Cs$_2$AgTaTe$_4$ in P$\bar{1}$, triclinic, temperature: 300 by r2SCAN+rVV10 -> lattice contribution to the thermal conductivity at 300 K, maximized over direction (Boltzmann equation, r2SCAN functional) 0.30 W/mK, isotopically pure average lattice thermal conductivity at 300 K (r2SCAN, BTE) 0.28 W/mK, four-phonon scattering fraction for heat-carrying modes at 300 K from the Boltzmann transport equation with r2SCAN 17.1 %, phonon mean free path at 50% cumulative lattice thermal conductivity at 300 K (BTE, r2SCAN) 10.7 nm, κ$_{ph}$,a (300 K, r2SCAN BTE) 0.28 W/mK, lattice contribution to the thermal conductivity along b at 300 K (Boltzmann transport, r2SCAN meta-GGA) 0.28 W/mK